Computed values

Calculations on a thin film exposing the (110) face of AuMgPdY (about 12 Å thick, with Ag for the outermost Au) with PBEsol yield a work function of 3.46 eV.
Calculations on a (010) film of VMo3 (about 9 Å thick ({110} on the underlying cubic axes)) with vdW-DF3-opt2 yield a work function of 4.83 eV.
With r2SCAN, we obtain for the (0001) surface of Hf6In2N (P-3m1) (15.3 Å film) a work function of 4.28 eV.
Calculations on the (101) surface of Sc3RhAu2 (P4/mmm) (9.4 Å film) with r2SCAN+SOC yield a work function of 3.51 eV.
Calculations on a thin film exposing the (100) face of Au2PdSn6 (about 10 Å thick (on the ordered crystal's own axes), with In for the outermost Sn) with LDA yield a work function of 4.31 eV.
Calculations on the (0001) surface plane of Ag2Al2Ga4Mg3 (#164) (12.2 Å film) with HSE06 yield a work function of 4.13 eV.
With PBEsol, we obtain for the (110) surface plane of Heusler MgPd2Sb (6.8 Å film) a work function of 4.41 eV.
Calculations on the (11-20) surface plane of ordered InP0.5As0.5 (#187) (7.7 Å film) with PBEsol yield a work function of 5.38 eV.
With LDA, we obtain for the (010) surface plane of Se5SiY5 (#12) (8.5 Å film) a work function of 3.74 eV.
Calculations on the (110) surface plane of AgPtScZn (#216) (6.8 Å film) with PBEsol yield a work function of 4.16 eV.
Calculations on a (10-10) film of CuSe2 (about 10 Å thick, with Te for the outermost Se) with N12 yield a work function of 4.40 eV.
Calculations on a thin film exposing the (100) face of GaPd2Sr2 (about 10 Å thick (on the ordered crystal's own axes), with Eu for the outermost Sr) with r2SCAN yield a work function of 2.82 eV.
With HSE06, we obtain for a thin film exposing the (10-10) face of Pt3Sr2Zn6 (about 13 Å thick (on the ordered crystal's own axes)) a work function of 3.24 eV.
With HSE06, we obtain for the (001) surface plane of Ag3Au2 (#12) (9.1 Å film) a work function of 4.18 eV.
With LDA, we obtain for a freestanding sheet of Br6Li2Ru (#162) (2 layers) a work function of 6.52 eV.
With HSE06, we obtain for a thin film exposing the (001) face of CsF2 (about 11 Å thick, with Cl for the outermost F) a work function of 6.06 eV.
With PBEsol, we obtain for the (110) surface plane of Cu4Y3Zn2 (#12) (15.5 Å film) a work function of 3.62 eV.
With HISS, we obtain for a thin film exposing the (100) face of C5Ta4W (about 14 Å thick ({211} on the underlying cubic axes)) a work function of 4.24 eV.
Calculations on a thin film exposing the (100) face of Ta4W (about 7 Å thick ({210} on the underlying cubic axes)) with WC yield a work function of 4.08 eV.
With HSE06, we obtain for the (110) surface plane of Al2Co3Mg (#123) (4.0 Å film) (remark: doubtful) a work function of 3.89 eV.
With PBEsol, we obtain for the (11-20) surface of V4GeSiN2 (P-6m2) (5.9 Å film) a work function of 4.04 eV.
Calculations on a thin film exposing the (110) face of IrMo (about 10 Å thick ({100} on the underlying cubic axes)) with PBEsol+SOC yield a work function of 4.74 eV.
With TM, we obtain for the (010) surface of Co4Ni (Immm) (7.0 Å film) a work function of 4.69 eV.
Calculations on the (110) surface plane of NiRuSc2 (#225) (6.7 Å film) with HISS yield a work function of 4.03 eV.
With r2SCAN+SOC, we obtain for the (100) surface plane of Cu2HfPd5 (#139) (10.0 Å film) a work function of 4.52 eV.
With PBEsol, we obtain for the (101) surface plane of La4NiPd (#124) (4.7 Å film) a work function of 2.77 eV.
Calculations on the (110) surface plane of CrP2Ru (#26) (8.1 Å film) with PBEsol (remark: doubtful) yield a work function of 5.08 eV.
Calculations on the (100) surface plane of Ag3Al4Zn4 (#2) (4.7 Å film) with r2SCAN yield a work function of 4.33 eV.
With PBEsol, we obtain for the (10-11) surface of Sr4In2Ga (R-3m) (14.3 Å film) a work function of 2.88 eV.
With PBEsol, we obtain for the (100) surface of PdPb2 (I4/mcm) (13.8 Å film) a work function of 3.85 eV.
With r2SCAN+SOC, we obtain for the (11-20) surface plane of CuMg6Pd2 (#164) (6.9 Å film) a work function of 3.91 eV.
Calculations on the (11-20) surface plane of GaMgZn (#187) (6.5 Å film) with HSEsol yield a work function of 4.24 eV.